DFT results

Q: What does HSE06@PBE give for KAgF4 [I4/mcm]?
A: The calculated band gap is 3.88 eV.